Ga3Al2NAs4 in R3m by MACE-MPA-0 (machine-learned potential) => atomic volume 21.3 Å^3/atom